crystal & symmetry & system & theory & remark & result \\
\hline
AlB2-type TiB2 & P6/mmm & - & r²SCAN & - & ρ0λ along c 27.73 10⁻¹⁶ Ω m² \\
L10 NiCu & P4/mmm, No. 123 & - & AM05 & - & ρ0λ along c 8.859 10⁻¹⁶ Ω m² \\
gamma-TiAl & P4/mmm, No. 123 & 1 + 1 superlattice & r²SCAN & - & ρ0λ along c 10.63 10⁻¹⁶ Ω m² \\
Al2 Cu1 Rh1 & P3m1, No. 156 & on the lattice of AgCuAl2 & GGA-PBEsol & - & ρ0λ along c 9.270 10⁻¹⁶ Ω m² \\
Ag1 Al1 Ru1 Ti1 & I-4m2, No. 119 & - & GGA-PBEsol & - & ρ0λ along c 18.34 10⁻¹⁶ Ω m² \\
Al3 Pt2 & P-3m1, No. 164 & at 5 GPa & r²SCAN & - & ρ0λ along c 28.16 10⁻¹⁶ Ω m² \\
TiMoSi & P3m1 & - & r²SCAN & - & ρ0λ along c 25.33 10⁻¹⁶ Ω m² \\
NaAlSi & P4/nmm & -2% biaxial strain in the (001) plane & GGA-PBEsol & doubtful & ρ0λ along c 457.2 10⁻¹⁶ Ω m² \\
hexagonal WC & P-6m2, No. 187 & +2.4% uniaxial strain along [0001] & GGA-PBE & - & ρ0λ along c 23.99 10⁻¹⁶ Ω m²; E_strain 15.89 meV atom⁻¹; uniaxial tensile stress (negative in compression) 20.01 GPa \\
Ag1 Ga2 Ti1 & P3m1, No. 156 & - & r²SCAN & - & ρ0λ along c 20.94 10⁻¹⁶ Ω m² \\
rutile IrO2 & - & - & GGA-PBEsol & - & ρ0λ along c 15.51 10⁻¹⁶ Ω m² \\
delta-Al3Ni2 & P-3m1, No. 164 & at 4 GPa & r²SCAN & - & ρ0λ along c 20.72 10⁻¹⁶ Ω m² \\